{"compound": "Ba2SrReO6", "space_group": "I4/m", "method": "MACE-MPA-0 (machine-learned potential)", "remark": "doubtful: the cell and its end members may not have kept one structure", "energy of mixing from Ba3ReO6 and Sr3ReO6 in the I4/m structure [meV/atom]": -74.52}